With SevenNet-l3i5 (machine-learned potential), we obtain for Zr2HfSiO8 (Pmmm, orthorhombic) a lowest optical phonon at the zone centre (negative if imaginary) of -157.7 cm⁻¹.
Calculations on B2NP (P-6m2, hexagonal) with rev-vdW-DF2 yield a lowest optical phonon at the zone centre (negative if imaginary) of -206.5 cm⁻¹.
With DFT (PBEsol), we obtain for ThCN (C2/m, monoclinic) (under biaxial strain of -2% in the (100) plane) a lowest optical phonon at the zone centre (negative if imaginary) of 92.90 cm⁻¹, a mean electronic relative permittivity of 7.696 and a long-wavelength refractive index (mean over directions) of 2.774.
Calculations on In3ClBr2 (P-6m2, hexagonal) with DFT (PBE) yield a lowest optical phonon at the zone centre (negative if imaginary) of 19.06 cm⁻¹.
Calculations on AlInO3 (R32, rhombohedral) with DFT (PBE) yield a lowest optical phonon at the zone centre (negative if imaginary) of 141.8 cm⁻¹.
With MACE-MPA-0+D3(BJ) (machine-learned potential), we obtain for magnesium metagermanate (P4mm, tetragonal) a lowest optical phonon at the zone centre (negative if imaginary) of -73.40 cm⁻¹.
With DFT (PBE), we obtain for HZO (Cmmm, orthorhombic) a lowest optical phonon at the zone centre (negative if imaginary) of 106.5 cm⁻¹, a mean electronic relative permittivity of 4.866 and a long-wavelength refractive index (mean over directions) of 2.206.
Calculations on AlIn3Sb3As (Pmmm, orthorhombic) with PET-MAD-S 1.6 (machine-learned potential) yield a lowest optical phonon at the zone centre (negative if imaginary) of 31.45 cm⁻¹.
With PBE+D2, we obtain for boron nitride (P-6m2, hexagonal) a lowest optical phonon at the zone centre (negative if imaginary) of 71.88 cm⁻¹.
Calculations on rhombohedral perovskite potassium niobate (under biaxial strain of -0.8% in the (0001) plane) with DFT (PBE) yield a lowest optical phonon at the zone centre (negative if imaginary) of 173.9 cm⁻¹.
With MACE-MPA-0 (machine-learned potential), we obtain for a sheet of WSeTe (+1.5% biaxial strain in its plane) a lowest optical phonon at the zone centre (negative if imaginary) of 130.8 cm⁻¹.
With PET-MAD-S 1.6 (machine-learned potential), we obtain for D022 titanium trialuminide a lowest optical phonon at the zone centre (negative if imaginary) of 204.5 cm⁻¹.